crystal & symmetry & case & functional & remark & formation energy [eV] \\
\hline
TiWCoPt & Pmmm & neutral Pt vacancy, 32-atom cell, from the pure elements & N12 & doubtful: it includes the strain energy of another functional's geometry & 4.0 \\
ordered Sn$_{0.25}$Ge$_{0.75}$ & I$\bar{4}$2d & neutral vacant Ge site (next to 2 Ge and 2 Sn), 32-atom cell, Ge-rich & DFT-r2SCAN & - & 2.2 \\
Mg-Bi compound Mg$_4$Bi$_3$ & I$\bar{4}$3d & neutral vacant Bi site, 28-atom cell, Bi-rich & MACE-MPA-0 (machine-learned potential) & - & 0.9 \\
cesium lutetium silver chloride (Cs$_2$LuAgCl$_6$) & Fm$\bar{3}$m & neutral vacant Ag site, 40-atom cell, from the pure elements & DFT-r2SCAN & doubtful & 1.6 \\
Hf$_8$C$_5$N$_3$ & R$\bar{3}$m & neutral vacant N site, 32-atom cell, from the pure elements & DFT-HSE06 & doubtful: it includes the strain energy of another functional's geometry & 3.6 \\
Mg-Mn-Rh compound MgMn$_2$Rh$_3$ & P4/mmm & neutral vacant Rh site (14-fold site), 24-atom cell, from the pure elements & DFT-r2SCAN & - & 1.8 \\
TlMnAlF6 & P312 & neutral H interstitial, 27-atom cell, from the pure elements & DFT-PBEsol & - & 1.4 \\
tantalum vanadium oxide (TaVO$_5$) & Pmc2$_1$ & neutral antisite vanadium on the Ta sublattice, 28-atom cell, from the pure elements & DFT-r2SCAN & doubtful: it includes the strain energy of another functional's geometry & 1.7 \\
Sn$_2$Si$_4$C$_5$Ge & P2 & neutral vacant C site (site 2 of 3), 48-atom cell, from the pure elements & DFT (LDA) & doubtful: it includes the strain energy of another functional's geometry & 1.1 \\
Cd-Sn-Bi compound CdSnBi$_2$ & I$\bar{4}$2d & neutral antisite Sn on the Cd sublattice, 32-atom cell, from the pure elements & PET-MAD-S 1.6 (machine-learned potential) & - & 0.3 \\
hafnium carbide (Hf$_6$C) & P$\bar{3}$1m & neutral vacant Hf site, 28-atom cell, C-rich & DFT-r2SCAN & - & 3.5 \\
lanthanum manganese iridium phosphide (La$_2$MnIr$_3$P$_4$) & P$\bar{4}$m2 & neutral antisite Mn on the P sublattice (site 1 of 3), 30-atom cell, from the pure elements & mBEEF & doubtful: it includes the strain energy of another functional's geometry & -0.5 \\
magnesium lead sulfide (Mg$_3$Pb$_5$S$_8$) & Amm2 & neutral vacant S site (site 6 of 6), 32-atom cell, from the pure elements & r²SCAN+rVV10 & - & 3.0 \\
indium gallium antimonide (InGa$_6$Sb$_7$) & P1 & neutral vacant Sb site (site 2 of 7), 28-atom cell, from the pure elements & mBEEF & doubtful: it includes the strain energy of another functional's geometry & 2.6 \\
W$_3$NbS$_7$Te & P3m1 & neutral Nb self-interstitial, 36-atom cell, from the pure elements & rVV10 & - & 2.9 \\
calcium mercury bromide (Ca$_2$HgBr$_6$) & C2/m & neutral Br self-interstitial, 27-atom cell, from the pure elements & DFT (LDA) & doubtful: it includes the strain energy of another functional's geometry & 0.3 \\
tungsten rhodium boride (W$_3$RhB$_3$) & Cmcm & neutral antisite W on the Rh sublattice, 42-atom cell, from the pure elements & DFT-HSE06 & doubtful: it includes the strain energy of another functional's geometry & 1.5 \\
calcium scandium palladium germanide (Ca$_2$ScPd$_4$Ge$_3$) & P$\bar{4}$m2 & neutral N interstitial, 30-atom cell, from the pure elements & DFT-r2SCAN & - & -0.1 \\
Al$_2$Ga$_6$N$_5$As$_3$ & P1 & neutral antisite Ga on the Al sublattice (next to 4 N), 32-atom cell, from the pure elements & r²SCAN+SOC & doubtful: it includes the strain energy of another functional's geometry & 1.5 \\
MgCd2Hg2Te5 & Cm & neutral Hg vacancy (site 1 of 2), 30-atom cell, from the pure elements & PET-OMat-S (machine-learned potential) & - & 1.7 \\
Hf3Rh2NiInAl2 & Cm & neutral Hf vacancy (site 2 of 2), 27-atom cell, from the pure elements & r²SCAN+SOC & doubtful: it includes the strain energy of another functional's geometry & 3.5 \\
magnesium cadmium zinc selenide (Mg$_2$Cd$_4$ZnSe$_7$) & R3m & neutral vacant Cd site (site 3 of 4), 42-atom cell, from the pure elements & DFT-r2SCAN & - & 3.8 \\
W-Ir-Pt compound W$_2$Ir$_5$Pt & Amm2 & neutral vacant Pt site, 32-atom cell, from the pure elements & DFT (LDA) & doubtful: it includes the strain energy of another functional's geometry & 2.5 \\
cubic Rh$_2$CuO$_4$ & - & neutral vacant Rh site, 28-atom cell, from the pure elements & r²SCAN+D3(BJ) & - & 1.9 \\
MnPd6In & P4/mmm & neutral Pd-on-In antisite, 32-atom cell, from the pure elements & optB86b-vdW & doubtful: it includes the strain energy of another functional's geometry & 1.7 \\
platinum boride (Pt$_3$B) & P222$_1$ & neutral H interstitial, 32-atom cell, Pt-rich & DFT-r2SCAN & - & 0.3 \\
SrNb6Sn6 & P6/mmm & neutral Nb-on-Sn antisite (site 3 of 3), 26-atom cell, from the pure elements & r²SCAN-L & doubtful: it includes the strain energy of another functional's geometry & 2.0 \\
Hf$_5$S$_6$Se$_2$Te$_2$ & Cm & neutral Hf self-interstitial, 30-atom cell, from the pure elements & PET-OMat-S+D3(BJ) (machine-learned potential) & - & -1.2 \\
Ta-W-Mo compound TaWMo$_2$ & P4/mmm & neutral antisite W on the Mo sublattice, 32-atom cell, from the pure elements & PET-MAD-S 1.6 (machine-learned potential) & - & 0.2 \\
Cu-In-Sn compound Cu$_8$In$_3$Sn & Cm & neutral N interstitial, 36-atom cell, from the pure elements & DFT-HSE06 & doubtful: it includes the strain energy of another functional's geometry & 3.1 \\
ordered Hf$_{0.5}$Ti$_{0.5}$W$_7$ & Cmmm & neutral antisite Hf on the W sublattice (site 1 of 6), 32-atom cell, from the pure elements & DFT-PBEsol & - & 0.4 \\
BaZnIn6 & P4/mmm & neutral In vacancy (next to 3 In and 2 Zn), 32-atom cell, from the pure elements & SevenNet-0 (machine-learned potential) & - & 0.6 \\